Calculated properties

CaInVF6 (#149), -1% uniaxial deformation along [0001] by PBEsol => mean density of states in a window of roughly ±0.2 eV centred on EF 0.903 states/eV per atom, spin polarisation near the Fermi level 100 %, max. atomic spin moment ms 1.857 μ_B, ΔE vs. the undeformed cell 0.270 meV/atom, axial stress under uniaxial loading (tensile positive) -0.176 GPa
Sc5Sb4Se (#71), at the lattice parameters of Sc5Sb4S by mBEEF => mean density of states in a window of roughly ±0.2 eV centred on EF 0.251 states/eV per atom
W2MoGe2Si4 (Fmm2), +4.5% shear strain between [001] and [100] by rev-vdW-DF2 => mean density of states in a window of roughly ±0.2 eV centred on EF 0.174 states/eV per atom, ΔE vs. the undeformed cell 11.89 meV/atom, τ_shear 5.825 GPa
RuNi4Si5 (#65) by PBEsol => mean density of states in a window of roughly ±0.2 eV centred on EF 0.347 states/eV per atom
Hf3RhNi2Al3 (#189) by r2SCAN => mean density of states in a window of roughly ±0.2 eV centred on EF 0.486 states/eV per atom, shear modulus (VRH average) 64.85 GPa, Young's modulus (Voigt–Reuss–Hill average) 171.4 GPa, C11 244.9 GPa, C12 93.33 GPa, C13 145.4 GPa
Au2InSn (Pmmn), started as P21/m by r2SCAN => mean density of states in a window of roughly ±0.2 eV centred on EF 0.307 states/eV per atom, energy difference ΔE with respect to the Pmmn phase 0.00 meV/atom
rutile TaO2 (P42/mnm), -2.4% biaxial strain in the (110) plane by r2SCAN-L => mean density of states in a window of roughly ±0.2 eV centred on EF 0.341 states/eV per atom, ΔE vs. the undeformed cell 31.28 meV/atom, avg. in-plane stress (+ = tension) -18.07 GPa
CoNiCu4Al4 (#8) by vdW-DF3-opt1 => mean density of states in a window of roughly ±0.2 eV centred on EF 0.531 states/eV per atom
Pt6GaSn (Fm-3m), at 6 GPa by PBEsol => mean density of states in a window of roughly ±0.2 eV centred on EF 0.476 states/eV per atom
RhCo7 (Fm-3m) by LDA => mean density of states in a window of roughly ±0.2 eV centred on EF 1.560 states/eV per atom, spin polarisation near the Fermi level -21.83 %, max. atomic spin moment ms 1.599 μ_B
Ti3VCo4 (P4/mmm) by r2SCAN => mean density of states in a window of roughly ±0.2 eV centred on EF 0.571 states/eV per atom, spin polarisation near the Fermi level 66.26 %, max. atomic spin moment ms 1.407 μ_B
NbRuCu4 (#216) by PBEsol+SOC => mean density of states in a window of roughly ±0.2 eV centred on EF 0.614 states/eV per atom